Calculated properties

formula  space group  case  functional  remark  electron–hole binding energy of the lowest direct excitonic state [eV]  spectral position of the lowest-energy bright exciton [eV]  refractive index at 589 nm including excitonic effects
Sn3AsO4F3  R3  -  HSE06+BSE  -  0.860  3.862  2.102
MnAl2TiO6  R3  +1% biaxial strain in the (0001) plane  HSE06+BSE  not the ground state  0.684  2.747  2.246